Computed values

hexagonal Mn5Si3 [P63/mcm]; HSE06+D3; net magnetic moment μ: 1.9 μB/atom